Computed values

| Compound | Space group | Case | Functional | Remark | Result |
|---|---|---|---|---|---|
| zircon-type HfSiO₄ | - | defect pair of N on the O site and F on the O site | HSE06 hybrid DFT | F_O–N_O(+5) may not be converged; the host may rearrange around F_O–N_O(+5) | E_bind ((F(O)–N(O))⁵⁺ formed from F(O)¹⁺ + N(O)⁴⁺, positive means attraction) -1.43 eV |
| AgCuCdSiSe4 | I-4 | interstitial H | r2SCAN with HSE06 band edges | - | (1+/1-) defect level above the top of the valence band 0.96 eV; (1+/1-) defect level below the bottom of the conduction band 0.42 eV |